{"compound": "isolated slab with 4 metal-atom layers built from bulk P21/c ZrO2 in the (001) orientation", "system": "H2O adsorbed on both faces, 2 per 27 Å² on each", "method": "HSE06 on r²SCAN+rVV10 geometries", "remark": "the same calculation in r2SCAN+rVV10 missed its lab check", "surface formation energy (mean of both faces, relative to the crystal and free H2O at 0 K) [J m-2]": 0.02, "E_ads per H2O on the clean slab (negative if exothermic) [eV]": -1.198}
{"compound": "4H-silicon carbide", "system": "C self-interstitial next to As substituting for Si, 4H, q = -1, Si site (4 × C at 1.89–1.90 Å)", "method": "r²SCAN", "remark": "such values missed their lab check", "ΔEB(C 1s) w.r.t. perfect bulk (initial-state approx., 1 atom, 0.9 Å from defect center) [eV]": -1.10, "ΔEB(C 1s) w.r.t. perfect bulk (initial-state approx., 1 atom, 2.0 Å from defect center) [eV]": -0.19, "ΔEB(C 1s) w.r.t. perfect bulk (initial-state approx., 1 atom, 2.1 Å from defect center) [eV]": -1.18, "ΔEB(C 1s) w.r.t. perfect bulk (initial-state approx., 1 atom, 2.3 Å from defect center) [eV]": 0.24, "ΔEB(C 1s) w.r.t. perfect bulk (initial-state approx., 1 atom, 2.4 Å from defect center) [eV]": 0.34, "ΔEB(C 1s) w.r.t. perfect bulk (initial-state approx., 1 atom, 3.2 Å from defect center) [eV]": -0.96}
{"compound": "silver (Ag)", "space_group": "Fm-3m, #225", "system": "vacancy-mediated jump of one Nb solute atom into an adjacent vacant Ag site, jump distance 2.9 Å, fractional displacement (0, 0.5, 0.5)", "method": "r²SCAN", "remark": "not checked against measurements; not relaxed in its magnetic state", "migration barrier [eV]": 0.68}
{"compound": "isolated neutral Y–Sb diatomic system", "system": "pair energy minus the sum of the isolated-atom energies, lowest state found", "method": "scalar-relativistic PBE0", "remark": "not checked against measurements", "interaction potential at an internuclear distance of 0.3 Å [eV]": 11584.5, "interaction potential at an internuclear distance of 0.35 Å [eV]": 7953.5, "interaction potential at an internuclear distance of 0.4 Å [eV]": 5477.7, "interaction potential at an internuclear distance of 0.45 Å [eV]": 3896.3, "interaction potential at an internuclear distance of 0.5 Å [eV]": 2874.1, "interaction potential at an internuclear distance of 0.6 Å [eV]": 1667.5}
{"compound": "gas-phase reaction In(NEtMe)3 + H2S → In(NEtMe)2(SH) + HNEtMe", "method": "ωB97M(2)//PBE0-D3(BJ)", "remark": "not checked against measurements", "ΔH(298 K) of reaction [kJ/mol]": -83.6}
{"compound": "rhombohedral YOF", "space_group": "R-3m", "system": "Sb on Y's site", "method": "HSE06", "remark": "a further charge may be stable", "most positive stable charge [e]": 2, "lowest thermodynamically stable charge state [e]": 0.00}
{"compound": "bare Ru(10-10) following oxygen adsorption, 6.5 × 10¹⁴ cm⁻² O added", "system": "reaction 1/2 O2(g) → O(surface), simulation cell with a 0.92 nm² cross-section parallel to the surface", "method": "r²SCAN+rVV10", "remark": "this method missed its lab check; r2SCAN+rVV10's magnetism here may be an artefact", "ΔEr averaged over coverage from 0 to this value [eV]": -2.86, "average ΔE of reaction over the coverage range from 4.4 per nm² to the present coverage [eV]": -2.63}
{"compound": "polar orthorhombic (Pca21) Hf0.5Zr0.5O2 with Ti on 3.12% of the cation sites", "system": "stress-free, one quasi-random Zr16Hf15TiO64 cell, uniform polarization reversal with oxygen crossing the cation planes, through Pbcm", "method": "LDA", "remark": "the same calculation in r2SCAN+rVV10 missed its lab check; real films switch at far lower fields", "intrinsic coercive field for forward switching, from the steepest slope of the energy path [MV/cm]": 15.7, "Ec (intrinsic, max. path slope, backward) [MV/cm]": 15.7}
{"compound": "isolated neutral Si–Cs diatomic system", "system": "spin-polarized (unrestricted), lowest state found", "method": "scalar-relativistic LDA", "remark": "unlike r2SCAN's", "number of excess majority-spin electrons at a distance of 1.1 Å": 1, "number of excess majority-spin electrons at a distance of 2.4 Å": 1}
{"compound": "gaseous RuF(OH)", "system": "name: fluoro(hydroxo)ruthenium", "method": "binary-encounter-Bethe (BEB) theory on Hartree-Fock orbitals with an ωB97M-V threshold", "remark": "not checked against measurements; Hartree-Fock's electronic state may differ from DFT's", "total electron-impact ionization cross section at 10 eV [Å²]": 0.0105, "total electron-impact ionization cross section at 12 eV [Å²]": 0.111, "total electron-impact ionization cross section at 15 eV [Å²]": 0.559, "total electron-impact ionization cross section at 20 eV [Å²]": 1.91, "total electron-impact ionization cross section at 30 eV [Å²]": 4.16, "total electron-impact ionization cross section at 50 eV [Å²]": 6.27}
{"compound": "gas-phase reaction SiEt4 → SiHEt3 + C2H4", "method": "ωB97M(2)//PBE0-D3(BJ)", "remark": "not checked against measurements", "single-step barrier height in enthalpy at 298 K [kJ/mol]": 365.2}
{"compound": "transition state for the gas-phase addition reaction WO2Cl2 + H2O → WO(OH)2Cl2", "system": "reaction path with spin multiplicity 1", "method": "ωB97X-D3(BJ)", "d(H–O) of the breaking bond [Å]": 1.24, "breaking-bond H-O MBO": 0.42, "bond-forming W···O distance [Å]": 2.11, "Mayer bond order between the bond-forming W and O atoms": 0.65, "bond-forming H···O distance [Å]": 1.21, "Mayer bond order between the bond-forming H and O atoms": 0.47}
{"compound": "Cu_5/NH-TiN(111) (full NH layer on the next N sites)", "system": "putative global minimum, unreacted with the surface", "method": "r²SCAN+rVV10", "remark": "this method missed its lab check; an idealized termination", "binding energy per atom relative to isolated adatoms (positive = bound) [eV]": 0.43, "ΔE for detaching one adatom to infinite separation on the surface [eV]": 0.81, "energy per atom above the bulk-metal reference [eV]": 1.63, "binding energy per atom relative to free atoms (positive = bound) [eV]": 2.51, "energy required to break up into separate 3- and 2-atom clusters on the surface [eV]": 1.00}
{"compound": "rocksalt AlN co-doped with 4.17% Be on the cation sublattice and 4.17% O on the anion sublattice", "system": "fully relaxed, single Al46Be2N46O2 SQS", "method": "r²SCAN+rVV10", "Q_Bader(Al), mean [e]": 2.55, "Q_Bader(Be), mean [e]": 1.75, "Q_Bader(N), mean [e]": -2.54, "Q_Bader(O), mean [e]": -1.79}
{"compound": "monoclinic hafnium oxide", "space_group": "P2_1/c, #14", "system": "N substituting for O, O site with 3 Hf ligands, mean bond length 2.08 Å, net spin moment 0 μB when the charge is +3 and 1 μB when it is +2, metastable geometry at charge +3", "method": "r²SCAN", "remark": "one charge is never the lowest (negative U); a lower electronic state was found; one charge would lose its carrier to a band; such energies were too low in their lab check", "vertical emission energy for radiative capture of an electron by the defect in charge state +3 [eV]": 3.58}
{"compound": "InGaZnO4 in the amorphous state", "system": "In atom (bonded to 5 O at 2.05 to 2.25 Å), sample 5, generated by quenching, no defect introduced", "method": "LAK on r²SCAN geometries", "remark": "such values missed their lab check, which had only other elements; a learned potential made the glass", "quadrupole coupling constant C_Q of ¹¹⁵In [MHz]": -176}
{"compound": "reaction Ir(MeCp)(chd)* + O* → Ir(MeCp)* + cyclo[CH(O)CHCH2CH2CHCH]* on Ir(111)", "system": "chd: 1,3-cyclohexadiene", "method": "RPBE//rev-vdW-DF2", "remark": "the path may rise further; only an estimate, as no saddle converged", "barrier height from the separately adsorbed reactants [eV]": 1.16}
{"compound": "LaPd2Al2", "space_group": "P4/nmm, #129", "system": "structure optimized with r2SCAN", "method": "PBEsol", "mean Fermi velocity vF [×10⁵ m/s]": 4.49}
{"compound": "clean AlN(10-10)", "system": "Al atom (in CH3AlCl; bonded to C and Cl, and to 2 N and Al of the surface) of reacted AlMe2Cl (split into CH3AlCl (on Al and N) and CH3 (on Al)), adsorption density 1.08 nm⁻²", "method": "r²SCAN on r²SCAN+rVV10 geometries", "remark": "other products may be lower", "initial-state Bader charge of Al (no core hole) [e]": 2.33, "net Bader charge of the core-ionized aluminum atom, core-hole charge included [e]": 2.40, "adsorbate Bader electron gain in the core-hole state (overstates charge transfer)": 0.46}
{"compound": "nitrogen incorporated in place of oxygen in an amorphous In-Ga-O network (In-to-Ga ratio of 1 to 1)", "system": "O site originally coordinated by two Ga (1.84, 1.85 Å) and one In (2.18 Å), Fermi level at the CBM, referenced to ½N2 and ½O2", "method": "HSE06", "remark": "a learned potential made the glass; not checked against measurements, and a related check on crystals missed; one site in one model", "energy of formation for charge state +1 [eV]": 6.24, "energy of formation for charge state -1 [eV]": 3.63}
{"compound": "solid Ga(C14H26N3)(Et)2 (C14H26N3 has SMILES CC(C)(C)NCc1ccc(CNC(C)(C)C)[n-]1)", "system": "hypothetical P21/c molecular crystal with 4 formula units in the primitive cell, packing taken from the Al analog", "method": "r²SCAN-D4//rev-vdW-DF2", "remark": "the same calculation in rev-vdW-DF2 missed its lab check on differences between like compounds; the molecule's bonding changes as it leaves the crystal", "electronic sublimation energy (no vibrational corrections) [kJ/mol]": 140.1, "ΔH_sub(298 K) estimated as ΔE_static − 2RT [kJ/mol]": 135.1, "van der Waals (D4) contribution to the static-lattice sublimation energy [kJ/mol]": 84.6}
{"compound": "MoO2Cl2(ads) → MoO2Cl(ads) + Cl(ads) on Mo(110) at a CH3 precoverage of 7.1 nm⁻²", "system": "1.12 nm² of surface per periodic cell", "method": "rev-vdW-DF2", "remark": "the layer rearranges into a higher form than its reference, and a lower one may exist", "TS Mo···Cl distance (bond cleavage) [Å]": 3.05, "modulus of the imaginary harmonic frequency of the transition structure on a rigid slab [1/cm]": 65, "total net Bader charge of the adsorbed species in the TS geometry [e]": -2.00, "ZPE correction to the forward barrier [eV]": -0.01}
{"compound": "vanadium (V)", "space_group": "Im-3m, #229", "system": "C–vacancy complex, C in 6-fold V coordination", "method": "r²SCAN", "remark": "run without spin, though r2SCAN would give the crystal moments", "d_min(C-V) [Å]": 1.96, "d(C–nearest occupied ideal V site) [Å]": 1.38, "distance from C to the nearest V vacancy [Å]": 3.5}
{"compound": "TaCl5 adsorbed on fluorinated wurtzite ZnO(10-10), with 11.9 F per nm²", "system": "coverage 0.75 per nm², intact", "method": "rev-vdW-DF2//r²SCAN+rVV10", "remark": "not checked against measurements; the surface is metastable, as it has a lower form; at best metastable, as a reacted form is lower in r2SCAN+rVV10; a bond of the surface opens", "energy of adsorption, negative when adsorption is favorable [eV]": -1.22}